Simulation summary

At the DFT-HSE06 level, Rh3Sn4 (R-3m) (remark: doubtful: it includes the strain energy of another functional's geometry) shows a ΔH_f of -0.54 eV/atom.